* Zn3In2Se6 (R3): DFT (PBEsol) shear modulus (Hill average) 21.46 GPa, Young's modulus (Hill average) 55.20 GPa, elastic constant C11 75.60 GPa, elastic constant C12 32.91 GPa, elastic constant C13 20.59 GPa, elastic constant C33 87.89 GPa
* LiF (I4/mmm), neutral F vacancy, under -1.6% of biaxial strain in the (001) plane, 32-atom cell: PBEsol+D3(BJ) net spin moment of the cell 1 μB, largest spin moment on one atom 0.018 μB
* HgZn5S4Te2 (R3, No. 146), V(Zn)^0 defect (site 1 of 3), 24-atom supercell, elemental reference states: DFT (PBEsol) defect formation energy 2.7 eV
* HfV2P (Cmcm): r2SCAN meta-GGA density of states within about 0.4 eV of the Fermi level 0.506 states/eV per atom
* Ir2ZnAl (P4/mmm), Ag substituting for Ir, 1 in 16: HSE06 hybrid DFT density of states within about 0.4 eV of the Fermi level 0.191 states/eV per atom
* ordered GaP0.5Sb0.5 (I-42d, No. 122), (110) facet, 4.1 Å thick film: HISS ionization potential 5.8 eV
* Mg3RhZn8 (Cm, No. 8): DFT (PBEsol) density of states within about 0.4 eV of the Fermi level 0.237 states/eV per atom
* Zr2Ta3Ir (P6_3/mmc, No. 194), Ta(Ir)^0 defect, 36 atoms per supercell: r2SCAN meta-GGA (remark: doubtful: the result may have an error that comes from the set-up or the analysis) mean outward shift of the defect site's first shell of neighbours 0.046 Å